| compound | case | functional | remark | result |
|---|---|---|---|---|
| amorphous Ga-Zn-O with Ga:Zn = 5:1 | O atom (neighbours Ga at 1.84 Å (which has 4 O), Ga at 1.98 Å (5 O), Ga at 2.00 Å (5 O)), defect-free quenched configuration #5, spectral broadening 1 eV, measured ZnO peak used as the energy calibration standard | r2SCAN with a full core hole | not checked against measurements; a learned potential made the glass | peak cross-section of the O K-edge absorption (1st of 2 peaks) 1.46 Mb; peak cross-section of the O K-edge absorption (2nd of 2 peaks) 0.63 Mb |
| amorphous InGaZnO4 of low density (5.24 g/cm³) | O atom (neighbours Ga at 1.86 Å (which has 4 O), Zn at 1.94 Å (4 O), In at 2.21 Å (6 O)), defect-free, quenched sample 5, 1 eV broadening, energy scale calibrated to ZnO's measured peak | r2SCAN with a full core hole | not checked against measurements; a learned potential made the glass | peak cross-section of the O K-edge absorption (1st of 4 peaks) 1.03 Mb; peak cross-section of the O K-edge absorption (2nd of 4 peaks) 0.85 Mb; peak cross-section of the O K-edge absorption (3rd of 4 peaks) 0.49 Mb; peak cross-section of the O K-edge absorption (4th of 4 peaks) 0.50 Mb |
| amorphous In-Ga-O with In:Ga = 1:2 | O atom (neighbours Ga at 1.86 Å (which has 4 O), Ga at 1.87 Å (4 O), In at 2.10 Å (4 O)), defect-free quenched configuration #7, spectral broadening 1 eV, measured ZnO peak used as the energy calibration standard | LAK with a full core hole on r2SCAN geometries | not checked against measurements; a learned potential made the glass | peak cross-section of the O K-edge absorption (1st of 3 peaks) 1.15 Mb; peak cross-section of the O K-edge absorption (2nd of 3 peaks) 0.99 Mb; peak cross-section of the O K-edge absorption (3rd of 3 peaks) 0.47 Mb |
| amorphous In2O3 | O atom (neighbours In at 2.10 Å (which has 4 O), In at 2.17 Å (5 O), In at 2.24 Å (6 O), In at 2.41 Å (5 O); 2.57 Å from the defect) at an O vacancy (charge +2; the missing O was bonded to 3 In; nearest metals In at 2.2 Å, In at 2.4 Å, In at 2.6 Å, In at 3.0 Å and In at 3.4 Å), 1 eV broadening, energy scale calibrated to ZnO's measured peak | r2SCAN with half a core hole | not checked against measurements; a learned potential made the glass | peak cross-section of the O K-edge absorption (the only peak) 1.28 Mb |